Calculated properties

InHf4MgN2 in P-6m2, No. 187 was studied in r2SCAN, where its R at λ = 450 nm equals 53 %, its R at λ = 550 nm equals 48 %, its R at λ = 633 nm equals 50 % and its R at λ = 650 nm equals 50 %. Within r2SCAN, Zn5Cu6Ni in Immm, No. 71 is found to have a R at λ = 450 nm of 52 %, a R at λ = 550 nm of 74 %, a R at λ = 633 nm of 80 % and a R at λ = 650 nm of 81 %. Within r2SCAN, HoB2C2 in P4/mbm, No. 127 is found to have a R at λ = 450 nm of 21 %, a R at λ = 550 nm of 24 %, a R at λ = 633 nm of 47 % and a R at λ = 650 nm of 47 %. ZnPd5 in C2/m, No. 12 was studied in r2SCAN, where its R at λ = 450 nm equals 60 %, its R at λ = 550 nm equals 66 %, its R at λ = 633 nm equals 69 % and its R at λ = 650 nm equals 70 %. Sn2Ru2CeLa in Cm, No. 8 was studied in r2SCAN, where its R at λ = 450 nm equals 46 %, its R at λ = 550 nm equals 47 %, its R at λ = 633 nm equals 49 % and its R at λ = 650 nm equals 50 %. Within r2SCAN, HgAgGd2 in Fm-3m, No. 225 is found to have a R at λ = 450 nm of 41 %, a R at λ = 550 nm of 49 %, a R at λ = 633 nm of 47 % and a R at λ = 650 nm of 47 %. Within r2SCAN, GaAg6Mg2 in P42/mnm, No. 136 is found to have a R at λ = 450 nm of 68 %, a R at λ = 550 nm of 70 %, a R at λ = 633 nm of 75 % and a R at λ = 650 nm of 76 %. Bi3PdCa in Amm2, No. 38 was studied in r²SCAN+rVV10, where its R at λ = 450 nm equals 52 %, its R at λ = 550 nm equals 64 %, its R at λ = 633 nm equals 69 % and its R at λ = 650 nm equals 69 %. Au3Sn2 in P-3m1 was studied in r2SCAN, where its R at λ = 450 nm equals 76 %, its R at λ = 550 nm equals 76 %, its R at λ = 633 nm equals 76 % and its R at λ = 650 nm equals 76 %. Within r2SCAN, ZrTa2Ir9 in P4/mmm is found to have a R at λ = 450 nm of 58 %, a R at λ = 550 nm of 54 %, a R at λ = 633 nm of 50 % and a R at λ = 650 nm of 49 %. Ni4Ca3P4 in Immm, No. 71 was studied in r2SCAN, where its R at λ = 450 nm equals 37 %, its R at λ = 550 nm equals 44 %, its R at λ = 633 nm equals 45 % and its R at λ = 650 nm equals 45 %. Within r2SCAN, Cd2RbF6 in P-31m, No. 162 is found to have a R at λ = 450 nm of 0.0 %, a R at λ = 550 nm of 45 %, a R at λ = 633 nm of 40 % and a R at λ = 650 nm of 41 %. Within r2SCAN, GaZnPt2Sc4 in R-3m, No. 166 is found to have a R at λ = 450 nm of 35 %, a R at λ = 550 nm of 31 %, a R at λ = 633 nm of 35 % and a R at λ = 650 nm of 39 %. AgZr3 in Imm2, No. 44 was studied in r2SCAN, where its R at λ = 450 nm equals 57 %, its R at λ = 550 nm equals 58 %, its R at λ = 633 nm equals 61 % and its R at λ = 650 nm equals 61 %. BiPd9Sb2 in P4/mmm, No. 123 was studied in r2SCAN, where its R at λ = 450 nm equals 62 %, its R at λ = 550 nm equals 64 %, its R at λ = 633 nm equals 66 % and its R at λ = 650 nm equals 66 %. ZrTi3As2P2 in P3m1 was studied in r2SCAN, where its R at λ = 450 nm equals 45 %, its R at λ = 550 nm equals 48 %, its R at λ = 633 nm equals 52 % and its R at λ = 650 nm equals 52 %.